Formula	Symmetry	Theory	Remark	Formation energy referenced to the I4/mcm phases of Pt3Ge and Pt3Si [meV per atom]
Pt12Si3Ge	P-42m	HSE	doubtful: the cell and its end members may not have kept one structure	2.547
Pt6SiGe	I-42m	r²SCAN	-	1.379